Relaxed structures from a DFT study of the reaction O-H* + InMe3 → O-InMe2* + CH4 (first ligand exchange) on hydroxylated rutile SnO2(110), with 4.7 terminal OH and 4.7 bridging OH per nm²

They can include metastable forms and reference structures, such as a clean host or a free molecule. Learned potentials proposed many of the starting structures, and made any amorphous part.

A slab (C3H33InO108Sn48), relaxed in r2SCAN+rVV10 with the first 90 atoms held:
193
Lattice="11.7086 0 0 4.0184 10.9974 0 0 0 32.5" pbc="T T F"
H 0.828 0.143 6.004
H 3.453 1.976 6.006
H 6.062 3.806 6
H 8.692 5.643 6.003
H 11.317 7.475 6.007
H 13.927 9.304 6.001
O 2.922 1.295 6.444
O 5.537 3.125 6.444
O 8.164 4.962 6.444
O 10.786 6.794 6.445
O 13.402 8.622 6.445
O 4.319 10.459 6.444
H 6.565 1.755 6.693
H 9.187 3.588 6.692
H 11.807 5.422 6.694
H 2.718 7.256 6.695
H 5.341 9.089 6.694
H 7.963 10.921 6.693
O 7.095 1.01 7.107
O 9.716 2.843 7.107
O 12.337 4.676 7.109
O 3.249 6.51 7.108
O 5.871 8.343 7.108
O 8.492 10.176 7.108
O 9.669 0.12 8.24
O 12.29 1.953 8.241
O 3.202 3.786 8.242
O 5.824 5.619 8.24
O 8.445 7.452 8.241
O 11.066 9.284 8.242
Sn 2.659 1.777 8.392
Sn 5.279 3.61 8.392
Sn 7.901 5.443 8.391
Sn 10.522 7.275 8.392
Sn 13.143 9.109 8.392
Sn 4.056 10.942 8.392
Sn 8.5 1.793 8.464
Sn 11.122 3.626 8.466
Sn 2.034 5.459 8.466
Sn 4.655 7.292 8.465
Sn 7.277 9.125 8.466
Sn 9.898 10.958 8.466
O 4.719 1.633 8.638
O 7.339 3.466 8.635
O 9.961 5.299 8.638
O 12.582 7.132 8.639
O 3.494 8.965 8.635
O 6.116 10.798 8.637
O 7.262 0.776 9.745
O 9.883 2.609 9.745
O 12.504 4.442 9.746
O 3.417 6.274 9.745
O 6.038 8.107 9.745
O 8.659 9.94 9.746
O 11.658 0.071 10.449
O 2.571 1.904 10.45
O 5.192 3.738 10.449
O 7.813 5.571 10.449
O 10.434 7.403 10.45
O 13.055 9.236 10.45
Sn 1.314 0.911 11.747
O 5.114 1.058 11.712
Sn 3.936 2.744 11.747
O 7.735 2.891 11.712
Sn 6.556 4.577 11.747
O 10.356 4.724 11.713
Sn 9.178 6.41 11.747
O 12.977 6.557 11.713
Sn 11.799 8.243 11.747
O 3.89 8.39 11.713
Sn 14.42 10.076 11.748
O 6.511 10.223 11.714
Sn 7.173 0.905 11.802
Sn 9.794 2.737 11.802
Sn 12.415 4.57 11.802
Sn 3.328 6.403 11.802
Sn 5.949 8.236 11.802
Sn 8.57 10.069 11.803
O 9.226 0.759 11.857
O 11.847 2.592 11.857
O 2.76 4.425 11.858
O 5.381 6.258 11.858
O 8.002 8.091 11.858
O 10.623 9.924 11.857
O 2.657 1.782 13.054
O 5.278 3.615 13.054
O 7.899 5.448 13.054
O 10.52 7.281 13.055
O 13.141 9.114 13.055
O 4.054 10.947 13.054
O 7.122 0.974 13.848
O 9.745 2.809 13.848
O 12.363 4.64 13.848
O 3.278 6.475 13.846
O 5.899 8.309 13.848
O 8.521 10.141 13.85
O 9.644 0.164 15.048
O 12.264 1.998 15.045
O 3.174 3.829 15.045
O 5.797 5.666 15.045
O 8.417 7.496 15.042
O 11.036 9.329 15.047
Sn 11.696 0.02 15.101
Sn 2.607 1.852 15.102
Sn 5.228 3.686 15.099
Sn 7.85 5.519 15.1
Sn 13.706 5.51 15.15
Sn 10.47 7.35 15.1
Sn 13.091 9.184 15.097
Sn 5.842 0.013 15.162
O 4.665 1.699 15.187
Sn 8.466 1.846 15.152
O 7.287 3.533 15.189
Sn 11.087 3.679 15.159
O 9.909 5.364 15.188
O 12.529 7.197 15.189
Sn 4.622 7.347 15.154
O 3.443 9.031 15.188
Sn 7.244 9.177 15.152
O 6.064 10.863 15.195
O 7.214 0.85 16.449
O 3.362 6.35 16.443
O 9.833 2.68 16.451
O 12.454 4.52 16.456
O 5.988 8.193 16.455
O 8.595 10.015 16.462
O 11.621 0.141 17.161
O 2.519 1.968 17.162
O 5.139 3.812 17.151
O 7.763 5.653 17.156
O 10.378 7.476 17.157
O 13.006 9.302 17.151
O 5.061 1.122 18.231
O 3.84 8.455 18.25
O 7.688 2.954 18.254
O 10.304 4.784 18.256
O 12.935 6.62 18.276
Sn 3.907 2.792 18.435
Sn 6.526 4.622 18.431
Sn 9.146 6.456 18.442
Sn 11.766 8.289 18.434
Sn 14.383 10.125 18.424
O 6.458 10.276 18.353
Sn 1.282 0.964 18.451
Sn 7.12 0.979 18.506
Sn 9.744 2.809 18.509
Sn 12.364 4.642 18.517
Sn 3.279 6.47 18.492
Sn 5.9 8.297 18.513
Sn 8.529 10.144 18.524
O 5.354 6.292 18.628
O 10.605 9.963 18.639
O 9.198 0.801 18.652
O 11.821 2.633 18.659
O 2.736 4.468 18.663
O 7.971 8.136 18.695
O 2.687 1.756 19.799
O 5.313 3.574 19.788
O 7.925 5.409 19.793
O 10.558 7.237 19.787
O 13.169 9.083 19.789
O 4.053 10.93 19.799
H 3.208 1.031 20.247
H 5.848 2.824 20.198
H 8.454 4.666 20.215
H 11.085 6.492 20.212
H 13.694 8.35 20.217
H 4.547 10.21 20.265
O 6.837 1.459 20.446
O 3.099 7.009 20.439
O 9.487 3.299 20.454
O 12.087 5.124 20.457
O 5.472 8.596 20.493
O 8.387 10.715 20.454
H 4.738 7.975 20.692
H 6.235 0.804 20.835
H 8.984 2.614 20.917
H 11.555 4.445 20.897
H 2.742 6.311 21.004
H 8.223 9.996 21.083
H 8.595 7.888 21.429
H 2.424 0.582 22.422
C 8.391 8.229 22.446
H 0.723 0.106 22.566
In 6.289 8.806 22.702
H 9.121 8.999 22.708
H 5.093 6.33 22.778
C 5.751 10.908 22.933
H 8.57 7.375 23.105
H 3.9 7.534 23.306
C 4.945 7.23 23.379
H 1.749 0.17 23.994
H 5.149 6.973 24.42

A slab (C3H33InO108Sn48), relaxed in r2SCAN+rVV10 with the first 90 atoms held:
193
Lattice="11.7086 0 0 4.0184 10.9974 0 0 0 32.5" pbc="T T F"
H 0.828 0.143 6.004
H 3.453 1.976 6.006
H 6.062 3.806 6
H 8.692 5.643 6.003
H 11.317 7.475 6.007
H 13.927 9.304 6.001
O 2.922 1.295 6.444
O 5.537 3.125 6.444
O 8.164 4.962 6.444
O 10.786 6.794 6.445
O 13.402 8.622 6.445
O 4.319 10.459 6.444
H 6.565 1.755 6.693
H 9.187 3.588 6.692
H 11.807 5.422 6.694
H 2.718 7.256 6.695
H 5.341 9.089 6.694
H 7.963 10.921 6.693
O 7.095 1.01 7.107
O 9.716 2.843 7.107
O 12.337 4.676 7.109
O 3.249 6.51 7.108
O 5.871 8.343 7.108
O 8.492 10.176 7.108
O 9.669 0.12 8.24
O 12.29 1.953 8.241
O 3.202 3.786 8.242
O 5.824 5.619 8.24
O 8.445 7.452 8.241
O 11.066 9.284 8.242
Sn 2.659 1.777 8.392
Sn 5.279 3.61 8.392
Sn 7.901 5.443 8.391
Sn 10.522 7.275 8.392
Sn 13.143 9.109 8.392
Sn 4.056 10.942 8.392
Sn 8.5 1.793 8.464
Sn 11.122 3.626 8.466
Sn 2.034 5.459 8.466
Sn 4.655 7.292 8.465
Sn 7.277 9.125 8.466
Sn 9.898 10.958 8.466
O 4.719 1.633 8.638
O 7.339 3.466 8.635
O 9.961 5.299 8.638
O 12.582 7.132 8.639
O 3.494 8.965 8.635
O 6.116 10.798 8.637
O 7.262 0.776 9.745
O 9.883 2.609 9.745
O 12.504 4.442 9.746
O 3.417 6.274 9.745
O 6.038 8.107 9.745
O 8.659 9.94 9.746
O 11.658 0.071 10.449
O 2.571 1.904 10.45
O 5.192 3.738 10.449
O 7.813 5.571 10.449
O 10.434 7.403 10.45
O 13.055 9.236 10.45
Sn 1.314 0.911 11.747
O 5.114 1.058 11.712
Sn 3.936 2.744 11.747
O 7.735 2.891 11.712
Sn 6.556 4.577 11.747
O 10.356 4.724 11.713
Sn 9.178 6.41 11.747
O 12.977 6.557 11.713
Sn 11.799 8.243 11.747
O 3.89 8.39 11.713
Sn 14.42 10.076 11.748
O 6.511 10.223 11.714
Sn 7.173 0.905 11.802
Sn 9.794 2.737 11.802
Sn 12.415 4.57 11.802
Sn 3.328 6.403 11.802
Sn 5.949 8.236 11.802
Sn 8.57 10.069 11.803
O 9.226 0.759 11.857
O 11.847 2.592 11.857
O 2.76 4.425 11.858
O 5.381 6.258 11.858
O 8.002 8.091 11.858
O 10.623 9.924 11.857
O 2.657 1.782 13.054
O 5.278 3.615 13.054
O 7.899 5.448 13.054
O 10.52 7.281 13.055
O 13.141 9.114 13.055
O 4.054 10.947 13.054
O 7.124 0.976 13.847
O 9.743 2.807 13.848
O 12.365 4.642 13.847
O 3.278 6.476 13.848
O 5.9 8.308 13.85
O 8.519 10.138 13.848
O 9.643 0.165 15.046
O 12.261 1.996 15.046
O 3.176 3.833 15.046
O 5.796 5.663 15.041
O 8.415 7.496 15.047
O 11.041 9.329 15.049
Sn 11.695 0.019 15.103
Sn 2.607 1.853 15.099
Sn 5.229 3.686 15.101
Sn 7.848 5.517 15.1
Sn 10.47 7.351 15.097
Sn 13.093 9.185 15.101
Sn 5.845 0.013 15.152
O 4.666 1.7 15.189
Sn 8.466 1.846 15.158
O 7.287 3.531 15.188
Sn 11.085 3.677 15.151
O 9.907 5.364 15.189
Sn 13.709 5.514 15.154
O 12.53 7.198 15.188
Sn 4.622 7.344 15.152
O 3.443 9.03 15.195
Sn 7.239 9.177 15.162
O 6.062 10.863 15.187
O 12.45 4.517 16.444
O 8.61 10.015 16.448
O 7.212 0.848 16.451
O 9.833 2.686 16.456
O 3.366 6.36 16.456
O 5.974 8.182 16.461
O 10.386 7.468 17.15
O 11.607 0.135 17.163
O 2.518 1.98 17.152
O 5.142 3.819 17.157
O 7.757 5.642 17.157
O 13.018 9.305 17.16
O 6.457 10.285 18.234
O 5.066 1.121 18.252
O 7.683 2.951 18.26
O 10.313 4.786 18.276
O 12.928 6.621 18.251
Sn 1.286 0.958 18.436
Sn 3.905 2.789 18.43
Sn 6.525 4.624 18.443
Sn 9.146 6.455 18.433
Sn 11.76 8.292 18.422
O 3.838 8.443 18.353
Sn 14.387 10.127 18.45
Sn 7.122 0.976 18.509
Sn 9.743 2.808 18.518
Sn 12.367 4.637 18.494
Sn 3.278 6.466 18.514
Sn 5.909 8.308 18.523
Sn 8.517 10.143 18.504
O 2.734 4.46 18.633
O 7.987 8.13 18.633
O 9.199 0.799 18.66
O 11.824 2.634 18.664
O 5.347 6.3 18.694
O 10.595 9.965 18.651
O 2.692 1.741 19.789
O 5.304 3.572 19.792
O 7.936 5.408 19.788
O 10.547 7.251 19.788
O 13.14 9.092 19.797
O 4.079 10.924 19.801
H 3.228 0.992 20.198
H 5.832 2.83 20.215
H 8.461 4.665 20.216
H 11.074 6.518 20.215
H 13.637 8.362 20.247
H 4.589 10.207 20.267
O 12.182 5.175 20.441
O 8.236 10.623 20.445
O 6.864 1.461 20.454
O 9.471 3.291 20.459
O 2.849 6.786 20.495
O 5.78 8.863 20.455
H 13.834 6.158 20.71
H 7.635 9.967 20.835
H 6.357 0.777 20.913
H 8.942 2.612 20.902
H 11.802 4.481 20.996
H 5.63 8.135 21.078
H 5.728 5.59 21.54
H 14.388 9.592 22.142
H 6.557 6.943 22.334
C 5.722 6.242 22.415
In 3.705 7.065 22.69
H 4.334 9.775 22.745
H 2.312 4.702 22.928
C 3.403 9.22 22.87
H 5.922 5.616 23.288
H 12.915 6.039 23.301
C 2.22 5.661 23.443
H 14.713 9.448 23.861
H 2.366 5.483 24.51

A slab (C3H33InO108Sn48), relaxed in r2SCAN+rVV10 with the first 90 atoms held:
193
Lattice="11.7086 0 0 4.0184 10.9974 0 0 0 32.5" pbc="T T F"
H 0.828 0.143 6.004
H 3.453 1.976 6.006
H 6.062 3.806 6
H 8.692 5.643 6.003
H 11.317 7.475 6.007
H 13.927 9.304 6.001
O 2.922 1.295 6.444
O 5.537 3.125 6.444
O 8.164 4.962 6.444
O 10.786 6.794 6.445
O 13.402 8.622 6.445
O 4.319 10.459 6.444
H 6.565 1.755 6.693
H 9.187 3.588 6.692
H 11.807 5.422 6.694
H 2.718 7.256 6.695
H 5.341 9.089 6.694
H 7.963 10.921 6.693
O 7.095 1.01 7.107
O 9.716 2.843 7.107
O 12.337 4.676 7.109
O 3.249 6.51 7.108
O 5.871 8.343 7.108
O 8.492 10.176 7.108
O 9.669 0.12 8.24
O 12.29 1.953 8.241
O 3.202 3.786 8.242
O 5.824 5.619 8.24
O 8.445 7.452 8.241
O 11.066 9.284 8.242
Sn 2.659 1.777 8.392
Sn 5.279 3.61 8.392
Sn 7.901 5.443 8.391
Sn 10.522 7.275 8.392
Sn 13.143 9.109 8.392
Sn 4.056 10.942 8.392
Sn 8.5 1.793 8.464
Sn 11.122 3.626 8.466
Sn 2.034 5.459 8.466
Sn 4.655 7.292 8.465
Sn 7.277 9.125 8.466
Sn 9.898 10.958 8.466
O 4.719 1.633 8.638
O 7.339 3.466 8.635
O 9.961 5.299 8.638
O 12.582 7.132 8.639
O 3.494 8.965 8.635
O 6.116 10.798 8.637
O 7.262 0.776 9.745
O 9.883 2.609 9.745
O 12.504 4.442 9.746
O 3.417 6.274 9.745
O 6.038 8.107 9.745
O 8.659 9.94 9.746
O 11.658 0.071 10.449
O 2.571 1.904 10.45
O 5.192 3.738 10.449
O 7.813 5.571 10.449
O 10.434 7.403 10.45
O 13.055 9.236 10.45
Sn 1.314 0.911 11.747
O 5.114 1.058 11.712
Sn 3.936 2.744 11.747
O 7.735 2.891 11.712
Sn 6.556 4.577 11.747
O 10.356 4.724 11.713
Sn 9.178 6.41 11.747
O 12.977 6.557 11.713
Sn 11.799 8.243 11.747
O 3.89 8.39 11.713
Sn 14.42 10.076 11.748
O 6.511 10.223 11.714
Sn 7.173 0.905 11.802
Sn 9.794 2.737 11.802
Sn 12.415 4.57 11.802
Sn 3.328 6.403 11.802
Sn 5.949 8.236 11.802
Sn 8.57 10.069 11.803
O 9.226 0.759 11.857
O 11.847 2.592 11.857
O 2.76 4.425 11.858
O 5.381 6.258 11.858
O 8.002 8.091 11.858
O 10.623 9.924 11.857
O 2.657 1.782 13.054
O 5.278 3.615 13.054
O 7.899 5.448 13.054
O 10.52 7.281 13.055
O 13.141 9.114 13.055
O 4.054 10.947 13.054
O 7.121 0.974 13.849
O 9.746 2.809 13.849
O 12.365 4.64 13.85
O 3.278 6.475 13.848
O 5.899 8.308 13.849
O 8.521 10.141 13.852
O 9.644 0.164 15.048
O 8.417 7.496 15.047
Sn 11.696 0.019 15.1
Sn 8.467 1.845 15.147
Sn 2.608 1.851 15.099
O 12.263 1.997 15.051
Sn 5.228 3.686 15.101
O 3.175 3.829 15.052
Sn 7.851 5.518 15.1
O 5.797 5.664 15.05
Sn 10.471 7.349 15.099
Sn 13.091 9.185 15.097
O 11.037 9.329 15.051
Sn 5.843 0.013 15.16
O 4.668 1.699 15.191
O 7.287 3.531 15.198
Sn 11.087 3.679 15.16
O 9.909 5.362 15.188
Sn 13.707 5.511 15.152
O 12.53 7.198 15.193
Sn 4.622 7.346 15.154
O 3.442 9.031 15.194
Sn 7.243 9.177 15.154
O 6.063 10.862 15.195
O 3.365 6.349 16.447
O 7.221 0.847 16.452
O 9.826 2.68 16.456
O 12.454 4.52 16.458
O 5.986 8.19 16.456
O 8.593 10.026 16.462
O 11.612 0.145 17.164
O 2.524 1.962 17.158
O 5.141 3.81 17.163
O 7.768 5.641 17.158
O 10.382 7.471 17.154
O 13.004 9.313 17.156
O 5.086 1.14 18.249
O 7.683 2.945 18.301
O 10.302 4.787 18.256
O 12.938 6.621 18.273
O 3.843 8.453 18.261
O 6.452 10.275 18.336
Sn 1.281 0.963 18.448
Sn 3.9 2.788 18.436
Sn 6.528 4.623 18.431
Sn 9.145 6.462 18.444
Sn 11.767 8.285 18.429
Sn 14.388 10.121 18.429
Sn 7.125 0.964 18.503
Sn 9.747 2.813 18.509
Sn 12.364 4.645 18.517
Sn 3.282 6.468 18.497
Sn 5.904 8.296 18.514
Sn 8.519 10.146 18.52
O 5.356 6.29 18.638
O 10.596 9.952 18.643
O 9.203 0.802 18.696
O 11.821 2.633 18.655
O 2.735 4.466 18.665
O 7.971 8.134 18.668
O 2.685 1.747 19.795
O 5.292 3.599 19.806
O 7.92 5.411 19.794
O 10.562 7.24 19.785
O 13.165 9.087 19.797
O 4.06 10.923 19.806
H 3.206 0.99 20.216
H 8.455 4.684 20.224
H 11.087 6.495 20.213
H 13.693 8.349 20.218
H 5.779 2.904 20.303
H 4.564 10.196 20.253
O 3.085 7.006 20.443
O 8.207 10.627 20.445
O 6.77 1.274 20.477
O 9.552 3.343 20.459
O 12.089 5.125 20.457
O 5.504 8.621 20.498
H 4.788 7.996 20.736
H 9.032 10.98 20.813
H 11.531 4.456 20.881
H 9.151 2.648 20.993
H 2.694 6.314 20.991
H 7.385 0.817 21.059
H 8.983 8.224 21.627
H 1.59 0.397 22.155
H 8.213 6.73 22.213
C 8.404 7.78 22.436
In 6.51 8.835 22.631
H 4.951 6.537 22.903
C 6.225 10.966 22.949
H 3.157 0.504 22.961
H 3.91 7.95 23.212
C 4.896 7.515 23.383
H 8.981 7.845 23.361
H 1.694 0.151 23.895
H 5.037 7.384 24.458

A slab (C3H33InO108Sn48), relaxed in r2SCAN+rVV10 with the first 90 atoms held:
193
Lattice="11.7086 0 0 4.0184 10.9974 0 0 0 32.5" pbc="T T F"
H 0.828 0.143 6.003
H 3.453 1.976 6.006
H 6.062 3.806 6
H 8.692 5.643 6.003
H 11.317 7.475 6.007
H 13.927 9.304 6.001
O 2.922 1.295 6.444
O 5.537 3.125 6.444
O 8.164 4.962 6.444
O 10.786 6.794 6.445
O 13.402 8.622 6.445
O 4.319 10.459 6.444
H 6.565 1.755 6.693
H 9.187 3.588 6.692
H 11.807 5.422 6.694
H 2.718 7.256 6.695
H 5.341 9.089 6.694
H 7.963 10.921 6.693
O 7.095 1.01 7.107
O 9.716 2.843 7.107
O 12.337 4.676 7.109
O 3.249 6.51 7.108
O 5.871 8.343 7.108
O 8.492 10.176 7.108
O 9.669 0.12 8.24
O 12.29 1.953 8.241
O 3.202 3.786 8.242
O 5.824 5.618 8.24
O 8.445 7.452 8.241
O 11.066 9.284 8.242
Sn 2.659 1.777 8.392
Sn 5.279 3.61 8.392
Sn 7.901 5.443 8.391
Sn 10.522 7.275 8.392
Sn 13.143 9.109 8.392
Sn 4.056 10.942 8.392
Sn 8.5 1.793 8.464
Sn 11.122 3.626 8.466
Sn 2.034 5.459 8.466
Sn 4.655 7.292 8.465
Sn 7.277 9.125 8.466
Sn 9.898 10.958 8.466
O 4.719 1.633 8.638
O 7.339 3.466 8.635
O 9.961 5.299 8.638
O 12.582 7.132 8.638
O 3.494 8.965 8.635
O 6.116 10.798 8.637
O 7.262 0.776 9.745
O 9.883 2.609 9.745
O 12.504 4.442 9.746
O 3.417 6.274 9.746
O 6.038 8.107 9.745
O 8.659 9.94 9.746
O 11.658 0.071 10.449
O 5.192 3.738 10.449
O 7.813 5.57 10.449
O 2.571 1.904 10.45
O 10.434 7.403 10.45
O 13.056 9.236 10.45
Sn 1.314 0.911 11.747
O 5.114 1.058 11.712
Sn 3.936 2.744 11.747
O 7.735 2.891 11.712
Sn 6.556 4.577 11.747
O 10.356 4.724 11.713
Sn 9.178 6.41 11.747
O 12.977 6.557 11.713
Sn 11.799 8.243 11.747
O 3.89 8.39 11.713
Sn 14.42 10.076 11.748
O 6.511 10.223 11.714
Sn 7.173 0.904 11.802
Sn 9.794 2.737 11.802
Sn 12.415 4.57 11.802
Sn 3.328 6.403 11.802
Sn 5.949 8.236 11.802
Sn 8.57 10.069 11.802
O 9.226 0.759 11.857
O 11.847 2.592 11.857
O 2.76 4.425 11.858
O 5.381 6.258 11.858
O 8.002 8.091 11.858
O 10.623 9.924 11.857
O 2.657 1.782 13.054
O 5.278 3.615 13.054
O 7.899 5.448 13.054
O 10.52 7.28 13.054
O 13.141 9.114 13.054
O 4.054 10.947 13.054
O 7.124 0.977 13.849
O 9.743 2.806 13.848
O 12.367 4.641 13.847
O 3.276 6.473 13.848
O 5.9 8.308 13.846
O 8.521 10.142 13.848
O 9.64 0.164 15.046
O 12.265 1.997 15.048
O 3.177 3.831 15.045
O 5.795 5.662 15.045
O 8.418 7.499 15.045
O 11.039 9.329 15.041
Sn 11.694 0.019 15.097
Sn 2.609 1.853 15.101
Sn 5.229 3.684 15.103
Sn 7.85 5.519 15.099
Sn 10.472 7.351 15.1
Sn 13.091 9.183 15.1
Sn 5.847 0.012 15.152
O 4.668 1.698 15.194
Sn 8.464 1.845 15.162
O 7.287 3.531 15.186
Sn 11.088 3.679 15.152
O 9.909 5.365 15.188
Sn 13.709 5.511 15.158
O 12.53 7.197 15.187
Sn 4.619 7.343 15.15
O 3.441 9.03 15.188
Sn 7.244 9.18 15.154
O 6.064 10.864 15.188
O 9.835 2.683 16.448
O 5.984 8.183 16.444
O 7.199 0.85 16.461
O 12.455 4.513 16.45
O 3.367 6.352 16.455
O 8.609 10.026 16.456
O 11.61 0.137 17.15
O 2.534 1.973 17.16
O 5.141 3.801 17.162
O 7.761 5.645 17.152
O 10.384 7.485 17.156
O 13 9.308 17.156
O 7.682 2.954 18.232
O 10.308 4.787 18.253
O 12.926 6.616 18.258
O 3.847 8.452 18.275
O 6.462 10.287 18.252
Sn 1.277 0.96 18.423
O 5.062 1.112 18.353
Sn 3.903 2.796 18.45
Sn 6.529 4.624 18.435
Sn 9.148 6.455 18.431
Sn 11.767 8.289 18.441
Sn 14.388 10.121 18.433
Sn 7.133 0.978 18.523
Sn 9.742 2.811 18.505
Sn 12.365 4.641 18.509
Sn 3.277 6.475 18.518
Sn 5.901 8.303 18.493
Sn 8.521 10.131 18.515
O 9.21 0.798 18.634
O 7.976 8.126 18.631
O 11.819 2.633 18.65
O 2.734 4.466 18.658
O 5.358 6.3 18.662
O 10.592 9.967 18.691
O 2.656 1.763 19.798
O 5.305 3.591 19.8
O 7.934 5.407 19.789
O 10.547 7.241 19.793
O 13.178 9.072 19.787
O 4.082 10.916 19.788
H 8.47 4.658 20.199
H 11.075 6.499 20.216
H 13.704 8.329 20.214
H 4.608 10.183 20.216
H 3.151 1.039 20.256
H 5.819 2.869 20.258
O 9.459 3.29 20.445
O 5.716 8.839 20.441
O 7 1.539 20.454
O 12.107 5.128 20.454
O 3.003 6.958 20.458
O 8.096 10.442 20.496
H 7.371 9.816 20.706
H 8.857 2.634 20.834
H 11.602 4.444 20.915
H 2.476 6.278 20.901
H 5.342 8.144 20.997
H 6.847 0.816 21.082
H 11.141 9.597 21.453
H 3.587 2.147 22.361
C 10.99 10.031 22.444
H 5.32 2.47 22.553
H 11.765 10.781 22.618
In 8.92 10.715 22.701
C 4.49 1.852 22.898
H 7.644 8.283 22.91
H 11.152 9.229 23.168
H 6.467 9.563 23.269
C 7.497 9.236 23.424
H 4.325 2.081 23.953
H 7.635 9.063 24.493

A slab (C2H29InO108Sn48), relaxed in r2SCAN+rVV10 with the first 90 atoms held:
188
Lattice="11.7086 0 0 4.0184 10.9974 0 0 0 32.5" pbc="T T F"
H 0.828 0.143 6.004
H 3.453 1.976 6.006
H 6.062 3.806 6
H 8.692 5.643 6.003
H 11.317 7.475 6.007
H 13.927 9.304 6.001
O 2.922 1.295 6.444
O 5.537 3.125 6.444
O 8.164 4.962 6.444
O 10.786 6.794 6.445
O 13.402 8.622 6.445
O 4.319 10.459 6.444
H 6.565 1.755 6.693
H 9.187 3.588 6.692
H 11.807 5.422 6.694
H 2.718 7.256 6.695
H 5.341 9.089 6.694
H 7.963 10.921 6.693
O 7.095 1.01 7.107
O 9.716 2.843 7.107
O 12.337 4.676 7.109
O 3.249 6.51 7.108
O 5.871 8.343 7.108
O 8.492 10.176 7.108
O 9.669 0.12 8.24
O 12.29 1.953 8.241
O 3.202 3.786 8.242
O 5.824 5.619 8.24
O 8.445 7.452 8.241
O 11.066 9.284 8.242
Sn 2.659 1.777 8.392
Sn 5.279 3.61 8.392
Sn 7.901 5.443 8.391
Sn 10.522 7.275 8.392
Sn 13.143 9.109 8.392
Sn 4.056 10.942 8.392
Sn 8.5 1.793 8.464
Sn 11.122 3.626 8.466
Sn 2.034 5.459 8.466
Sn 4.655 7.292 8.465
Sn 7.277 9.125 8.466
Sn 9.898 10.958 8.466
O 4.719 1.633 8.638
O 7.339 3.466 8.635
O 9.961 5.299 8.638
O 12.582 7.132 8.639
O 3.494 8.965 8.635
O 6.116 10.798 8.637
O 7.262 0.776 9.745
O 9.883 2.609 9.745
O 12.504 4.442 9.746
O 3.417 6.274 9.745
O 6.038 8.107 9.745
O 8.659 9.94 9.746
O 11.658 0.071 10.449
O 2.571 1.904 10.45
O 5.192 3.738 10.449
O 7.813 5.571 10.449
O 10.434 7.403 10.45
O 13.055 9.236 10.45
Sn 1.314 0.911 11.747
O 5.114 1.058 11.712
Sn 3.936 2.744 11.747
O 7.735 2.891 11.712
Sn 6.556 4.577 11.747
O 10.356 4.724 11.713
Sn 9.178 6.41 11.747
O 12.977 6.557 11.713
Sn 11.799 8.243 11.747
O 3.89 8.39 11.713
Sn 14.42 10.076 11.748
O 6.511 10.223 11.714
Sn 7.173 0.905 11.802
Sn 9.794 2.737 11.802
Sn 12.415 4.57 11.802
Sn 3.328 6.403 11.802
Sn 5.949 8.236 11.802
Sn 8.57 10.069 11.803
O 9.226 0.759 11.857
O 11.847 2.592 11.857
O 2.76 4.425 11.858
O 5.381 6.258 11.858
O 8.002 8.091 11.858
O 10.623 9.924 11.857
O 2.657 1.782 13.054
O 5.278 3.615 13.054
O 7.899 5.448 13.054
O 10.52 7.281 13.055
O 13.141 9.114 13.055
O 4.054 10.947 13.054
O 7.121 0.975 13.846
O 9.743 2.81 13.847
O 12.365 4.643 13.846
O 3.282 6.469 13.848
O 5.902 8.302 13.849
O 8.524 10.136 13.849
O 9.642 0.166 15.042
O 12.263 1.998 15.04
O 8.418 7.496 15.048
Sn 11.697 0.017 15.099
Sn 2.604 1.848 15.106
Sn 5.228 3.684 15.097
O 3.173 3.827 15.058
Sn 7.851 5.517 15.1
O 5.798 5.664 15.05
Sn 10.472 7.35 15.099
Sn 13.097 9.186 15.105
O 11.04 9.33 15.059
Sn 5.843 0.013 15.155
O 4.663 1.697 15.191
Sn 8.467 1.845 15.152
O 7.287 3.532 15.188
Sn 11.088 3.678 15.152
O 9.909 5.364 15.188
Sn 13.708 5.512 15.151
O 12.531 7.199 15.191
Sn 4.624 7.346 15.155
O 3.445 9.027 15.179
Sn 7.241 9.174 15.151
O 6.066 10.859 15.183
O 7.204 0.858 16.446
O 12.449 4.524 16.447
O 3.365 6.357 16.45
O 9.831 2.686 16.451
O 5.981 8.198 16.464
O 8.592 10.019 16.456
O 11.628 0.123 17.144
O 2.512 1.937 17.169
O 5.143 3.806 17.151
O 7.765 5.645 17.157
O 10.384 7.472 17.155
O 13.042 9.304 17.164
O 5.059 1.113 18.262
O 7.686 2.956 18.265
O 10.303 4.786 18.275
O 12.934 6.618 18.268
O 3.856 8.446 18.323
Sn 3.899 2.784 18.419
Sn 6.527 4.619 18.431
Sn 9.148 6.455 18.438
Sn 11.778 8.293 18.418
O 6.463 10.265 18.39
Sn 1.254 0.947 18.473
Sn 7.122 0.978 18.502
Sn 9.749 2.802 18.509
Sn 12.365 4.645 18.503
Sn 3.284 6.461 18.5
Sn 5.9 8.302 18.528
Sn 8.537 10.13 18.508
Sn 14.41 10.142 18.465
O 9.183 0.803 18.641
O 11.824 2.652 18.648
O 2.732 4.455 18.637
O 10.613 9.961 18.625
O 5.363 6.291 18.653
O 7.976 8.125 18.679
O 2.691 1.759 19.802
O 5.303 3.57 19.785
O 7.928 5.406 19.798
O 10.557 7.251 19.789
O 13.164 9.068 19.797
O 4.036 10.97 19.778
H 3.209 1.039 20.244
H 5.834 2.824 20.198
H 8.458 4.66 20.208
H 11.087 6.51 20.206
H 13.681 8.334 20.224
O 6.854 1.442 20.454
O 9.484 3.27 20.463
O 12.122 5.122 20.458
O 3.049 6.861 20.463
O 8.402 10.602 20.468
O 5.659 8.464 20.588
H 5.144 7.678 20.839
H 6.284 0.769 20.856
H 8.93 2.596 20.883
H 11.583 4.446 20.893
H 2.487 6.181 20.863
H 8.052 9.86 20.976
In 4.628 10.134 21.687
H 1.969 1.451 22.218
H 13.698 9.667 22.238
H 3.069 0.107 22.557
C 2.038 0.446 22.633
H 14.617 8.186 22.566
C 14.62 9.27 22.661
H 1.764 0.485 23.689
H 14.668 9.538 23.717
